{"formula": "amorphous multicomponent oxide with In, Ga and Zn cations in a mole ratio of 3:2:1", "case": "O atom (bonded to 1 In, 1 Ga and 1 Zn; 3.08 Å from the defect) at interstitial H (charge -1; as H on metal; nearest metals Zn at 1.8 Å, In at 1.9 Å, Ga at 2.6 Å, Ga at 3.0 Å and In at 3.0 Å)", "xc": "LAK on r2SCAN geometries", "remark": "such values missed their lab check; a learned potential made the glass; usually not the lowest form at this charge", "C_Q(¹⁷O) [MHz]": -3.20}
{"formula": "ferroelectric orthorhombic HfO₂", "case": "F_O–Ti_Hf, charge 0, spin 1/2, on the O site with 3 Hf at a mean 2.10 Å, about C1 symmetry, nucleus: O with 2 Hf at 2.01 to 2.09 Å and 1 Ti at 2.12 Å, 2.12 Å from the atom with the most spin", "xc": "PBEsol on HSE06 geometries", "remark": "the electron may be partly the host's own", "¹⁷O isotropic hyperfine coupling constant [MHz]": 3.24, "anisotropic part b of the ¹⁷O hyperfine interaction (A∥ = a_iso + 2b) [MHz]": -2.08, "e²qQ/h for ¹⁷O [MHz]": 1.61, "Voronoi atomic spin population ρ [electrons]": 0.018}
{"formula": "Ge-Si bond oxidation by H₂O₂ + HCl in water (SiGe, cluster model GeH(SiH₃)₂-SiH₃)", "case": "+3 explicit H2O, [preassociated etchant] = 1 M, one-step oxidation", "xc": "ωB97M-V/SMD//B3LYP-D4", "remark": "this method missed its lab check; the change with temperature is unreliable; ωB97M-V's barriers for Ge and SiGe are far above those from measured etch rates", "free energy of activation ΔG_act (80 °C, max. rise from reactants or any prior minimum) [kJ mol⁻¹]": 149.6, "log10(k_Eyring/s⁻¹) per bond at 80 °C with 1 mol/L pre-associated etchant": -9.3}
{"formula": "H-terminated Si(111) with one H per top-layer Si atom", "case": "etch step (*Si)3SiI + I(g) → (*Si)2SiI2 + *Si• (I• breaking the Si-Si back bond), 1.15 nm² supercell", "xc": "HSE06-D3(BJ)//r2SCAN+rVV10", "remark": "not checked against measurements; without the halogen atom's spin-orbit coupling", "adsorption energy E_ads prior to reaction, with negative values for exothermic adsorption [eV]": -0.53}
{"formula": "amorphous In-Ga-Zn oxide (In:Ga:Zn = 2:3:1)", "case": "O atom (bonded to 2 In, 1 Ga and 1 Zn; to 1 In, 2 Ga and 1 Zn without the defect; 3.51 Å from the defect) at interstitial H (charge +1; as a hydroxyl; nearest metals Ga at 2.5 Å, In at 2.6 Å, Zn at 2.7 Å, In at 2.8 Å and Ga at 2.8 Å)", "xc": "LAK on r2SCAN geometries", "remark": "such values missed their lab check; a learned potential made the glass", "C_Q(¹⁷O) [MHz]": -2.98}
{"formula": "bare tetragonal SrTiO3(001), SrO-ended", "case": "ordered monolayer of the sulfonic acid C6H6O3S (R-SO3H → RSO3* + H*, R = phenyl, H* on a surface anion)", "xc": "rev-vdW-DF2", "remark": "not checked against measurements; a small difference, which magnifies errors; at one density or more, includes a rearrangement of the surface", "ΔE per added molecule (3.30 → 4.95 molecules/nm², ΔE < 0 favorable) [eV]": -1.8}
{"formula": "(100) LiF", "case": "ligand transfer F* + SiH4 → H* + SiH3F, which hands H to a top Li atom (originally bonded to 5 F), 1.18 nm² supercell", "xc": "HSE06-D3(BJ)//r2SCAN+rVV10", "remark": "not checked against measurements", "adsorption energy E_ads prior to reaction, with negative values for exothermic adsorption [eV]": -0.35, "E_rxn for the most stable form of the surface found, isolated reactants to isolated products [eV]": 1.44}
{"formula": "amorphous In-Ga-Zn oxide (In:Ga:Zn = 1:1:4)", "case": "Zn atom (bonded to 4 O; 2.60 Å from the defect) at interstitial H (charge -1; as a hydroxyl; nearest metals Zn at 2.3 Å, Zn at 2.5 Å, Zn at 2.5 Å, Zn at 2.6 Å and Ga at 2.9 Å)", "xc": "LAK on r2SCAN geometries", "remark": "such values missed their lab check; a learned potential made the glass; it may ionize in a larger cell; metals trap two of the electrons, and in HSE06 such forms are almost never as stable as charge +1; includes a lasting rearrangement of the glass", "C_Q(⁶⁷Zn) [MHz]": -16.6}
{"formula": "HfSSe (Se-Hf-S from the top) on GaSe in the AbbA BaC stacking", "case": "atomic planes listed from the bottom, A/B/C for anions, layers strained to share one in-plane unit cell", "xc": "r2SCAN+rVV10", "remark": "not checked against measurements", "valence band edge vs. the vacuum level above the top surface (at 0.17 of the way along Γ→K) [eV]": -6.098, "wavefunction weight on layer 1 from the bottom at the valence band edge Ev [%]": 88, "wavefunction weight on layer 2 from the bottom at the valence band edge Ev [%]": 12, "CBM at M vs. vacuum (top surface) [eV]": -5.006, "layer 1 character of the conduction-band minimum (bottom layer = 1) [%]": 1, "layer 2 character of the conduction-band minimum (bottom layer = 1) [%]": 99}
{"formula": "diamond-cubic Ge", "sg": "Fd3̄m", "case": "Si_Ge–Liᵢ, at the measured lattice, charge +1, atom: Li with 9 Ge at 2.53 to 2.85 Å and 1 Si at 2.86 Å, part of the defect", "xc": "r2SCAN", "ground-state Bader charge of Li [e]": 0.84}
{"formula": "C", "sg": "Fd-3m", "case": "Ge on C's site next to a vacancy of C, charge +1, spin 1/2, about C2h symmetry, nucleus: C with 4 C at 1.53 to 1.54 Å, 4.46 Å from the atom with the most spin, mean of 4 alike", "xc": "HSE06", "¹³C isotropic hyperfine parameter a_iso [MHz]": 3.26, "dipolar ¹³C hyperfine coupling constant T (A∥ = a_iso + 2T) [MHz]": 0.73, "Voronoi atomic spin population ρ [electrons]": 0.005, "PAW-sphere s spin population of the atom [electrons]": 0.001, "l = 1 component of the spin population in the atom's PAW sphere [electrons]": 0.003}
{"formula": "O-vacancy defect near the HfO₂(100) (orthorhombic)/SiO₂ (amorphous) interface", "case": "0.3 Å into the orthorhombic HfO2 from interface 2, at a site bonded to 2 Hf + 1 Si, Fermi level at the VBM of orthorhombic HfO2, against O2 molecules", "xc": "HSE06", "remark": "one site in one model; not checked against measurements", "defect formation energy in charge state 0 [eV]": 5.58, "defect formation energy in charge state -1 [eV]": 10.78, "defect formation energy in charge state -2 [eV]": 16.32}
{"formula": "A-La₂O₃", "case": "Mg_La defect, under the most favourable growth conditions for the dopant, Δμ_Mg = -4.85 eV and Δμ_La = -7.53 eV relative to the elemental phases", "xc": "r2SCAN with HSE06 band edges", "remark": "not checked against measurements", "formation energy in the +1 charge state with the Fermi level at the valence band maximum [eV]": 0.88, "formation energy in the -1 charge state with the Fermi level at the valence band maximum [eV]": 3.27, "defect formation energy E^f for a mid-gap Fermi level [eV]": 0.63}
{"formula": "β-Si₃N₄(0001) with 6.0 NH₂/nm² and 6.0 NH/nm²", "case": "band of the antisymmetric Si-N stretch of NH2 bonded to two Si (mixed with the bend of NH bonded to two Si; 2 modes per cell) at the reacting site after the step N-MoF5* + NH3 → N-MoF4(NH2)* + HF (earlier: MoF6 binds at N-H and loses F as HF; one surface proton had also moved), 1.5 nm² surface cell", "xc": "rev-vdW-DF2", "remark": "such values missed their lab check in r2SCAN+rVV10; the product may have lower forms; less sure, as it couples to atoms that were held", "intensity-weighted average harmonic wavenumber [cm-1]": 725}
{"formula": "TiN(111), with a full layer of NH in the places of the next N", "case": "O atom (bonded to C, and to Ti of the surface; accepting an H bond from O) of intact adsorbed hexafluoroacetylacetone (enol), coverage 1.08 per nm²", "xc": "r2SCAN on r2SCAN+rVV10 geometries", "remark": "an idealized termination; a bond of the surface opens", "ground-state Bader charge of O [e]": -1.12, "net Bader charge of the core-ionized oxygen atom, core-hole charge included [e]": -0.68, "core-hole-induced increase in the adsorbate's Bader electron count (overestimates CT)": 0.48}
{"formula": "second transition state in the aqueous acid hydrolysis of the Si-O bond of Si(OH)F₂-OSiH₃ (a cluster model of SiO₂) by H₃O⁺", "case": "2 further explicit waters, etchant at 1 mol/L, associative path; at this point: H transfer", "xc": "B3LYP-D4/C-PCM", "length of the Si–O bond to the leaving group [Å]": 1.801, "imaginary frequency (absolute value) [cm-1]": 160}